ZnIn2TiO6 (R3), -3% uniaxial strain along [0001]; DFT-r2SCAN; lowest optical phonon at the zone centre (negative if imaginary) 116.5 cm⁻¹; mean electronic relative permittivity 4.907; long-wavelength refractive index (mean over directions) 2.215; birefringence (extraordinary less ordinary index) -0.136
Hf1 V3 (Fm-3m); DFT-PBEsol; calculated band gap 0.0 eV
Cd2 Mg2 S1 Se2 Te1 (P1); DFT-r2SCAN; hole mass (harmonic mean over directions) 0.442 m_e; highest zone-centre vibration of the computed cell 321.9 cm⁻¹; energy of mixing from MgCdSeTe and MgCdSeS in the Cc structure 11.67 meV/atom
Lu1 Na1 Po2 (R-3m), +0.8% uniaxial strain along [11-20]; PET-MAD-S 1.6 (machine-learned potential); volume 32 Å³/atom
HfTaN (P3m1); DFT-PBEsol (remark: without LO-TO splitting); top optical phonon 544 cm-1
O1 Ti4 (Pm-3m); DFT-PBEsol; Drude plasma energy (mean over directions) 4.156 eV; resistivity times mean free path, ρλ (mean over directions) 10.13 10⁻¹⁶ Ω m²; Poisson's ratio (Hill average) 0.271; longitudinal speed of sound in a polycrystal 7.510 km/s; transverse speed of sound in a polycrystal 4.208 km/s; elastic Debye temperature 580.4 K
Mn1 Se4 Sn1 Tl2 (I-42m); CAM-B3LYP; calculated band gap 3.7 eV
K2 Nb1 O6 Ta1 (R3m); DFT-PBEsol; energy of formation -2.7 eV/atom
Al1 Ga1 Sr1 Te4 (P4/nbm); DFT-HSE06; mean electron mass 0.20 m_e
Ni6 Sn1 Ta1 (P4/mmm), -1% biaxial strain in the (110) plane; PET-OMat-S (machine-learned potential); lowest optical phonon at the zone centre (negative if imaginary) 114.2 cm⁻¹
As1 F4 (P1), at 1.5 GPa; HSE06+D3(BJ) (remark: without LO-TO splitting); top optical phonon 770 cm-1
Hf3 S2 Se2 Te2 (C2/m); HSE06+D3(BJ); calculated band gap 0.0 eV
Mg3CdSSeTe2 (Cm), at 1 GPa; DFT-r2SCAN; lattice constant a 8.692 Å; lattice constant b 8.682 Å; lattice constant c 7.473 Å; density 3.991 g/cm³; mean distance to the nearest neighbour 2.567 Å; shortest distance from Mg to its first shell of neighbours 2.462 Å
Cd1 Li1 Na1 O4 Ti1 (I-4); PBEsol+U (remark: doubtful: it includes the strain energy of another functional's geometry); energy of mixing from Na2CdTiO4 and Li2CdTiO4 in the I-4 structure -0.490 meV/atom
Au2 Ti3 Zr3 (R32); MS-PBEl; calculated band gap 0.0 eV
Ga1 Sb1; DFT-r2SCAN; calculated smallest direct gap 0.390 eV; vs experimental value: band gap 0.73 eV (298 K)